At the r2SCAN+rVV10 level, a free-standing Hf0.5Zr0.5O2 slab (parent phase: monoclinic P21/c, orientation: (-101), cation layers: 8) (ordered in alternate Hf and Zr planes, 1×2 simulation cell, zero adsorbate coverage) (remark: not checked against measurements) shows a mean cation–O bond length for 2-coordinate O at the surface of 2.00 Å, a ⟨q_Bader⟩ of surface O_2c of -1.29 e, a mean cation–O bond length for 3-coordinate O at the surface of 2.10 Å and a ⟨q_Bader⟩ of surface O_3c of -1.30 e.